With r2SCAN meta-GGA, we obtain for Sc2Fe2CSn2 (C2/m, monoclinic) a net spin moment of 0.77 μ_B/atom. Calculations on the (100) facet of AlGaNAs (Pmn2_1, orthorhombic) (8.7 Å film) with HSE06 hybrid DFT yield an EA of 3.59 eV. With r2SCAN meta-GGA, we obtain for a neutral Pd-site vacancy (site 2 of 3) in Pd3PtFe4 (Cmmm, orthorhombic) (32-atom cell) a near-Fermi-level density of states (DOS, window half-width ≈ 0.4 eV) of 0.641 states/eV per atom, a degree of spin polarisation around E_F of -59.37 %, a net μ_spin per cell of 55.14 μB and a maximum spin magnetic moment on a single atom of 3.190 μB. With SCAN+rVV10, we obtain for a substitutional Cl impurity at the Te site (site 1 of 2) in PtY8P3Te4 (R-3m, rhombohedral) (25% Cl) a near-Fermi-level density of states (DOS, window half-width ≈ 0.4 eV) of 0.539 states/eV per atom.